Simulation summary

crystal & space group & case & method & calculated band gap [eV] & experimental value \\
\hline
Mg$_3$Y$_3$AuSi$_2$ & P$\bar{6}$2m, #189 & - & HSE06 & 0.0 & - \\
AgGaS$_2$ (AGS) & R3m, #160 & - & DD-RSH-CAM & 1.9 & AgGaS2 (I-42d): band gap 2.73 eV \\
LaRhAl4Si2 & P4/mmm & - & mBEEF & 0.0 & - \\
RhTeS2 & C2/m & +2.4% biaxial strain in the (001) plane & N12 & 0.0 & - \\
Cs$_2$KRbSe$_2$ & P$\bar{4}$m2, #115 & - & HSE03+SOC & 2.3 & - \\
shirokshinite (KNaMg$_2$Si$_4$O$_{10}$F$_2$) & - & [100] axis strained by -4.5%, remaining dimensions unchanged & HSE06 & 7.4 & - \\
MgIn$_4$As$_4$Se & R3m, #160 & - & vdW-DF3-opt2 & 0.0 & - \\
SrPbS$_2$ & R$\bar{3}$m, #166 & - & LDA (VWN) & 1.6 & - \\
HgO (mercury oxide) & I4/m, #87 & at the lattice parameters of CdO & HSE06 & 1.9 & unstrained HgO (Pnma): band gap 2.19 eV (photoconductivity) \\
ZrWN2 & P-6 & - & TPSS & 0.0 & - \\
anatase hafnium dioxide & - & -1% [001] uniaxial strain & WC & 4.5 & unstrained HfO2 (phase not stated): band gap 5.5 eV \\
Sr$_3$SiCl$_2$ & Immm, #71 & - & MGGAC & 0.4 & - \\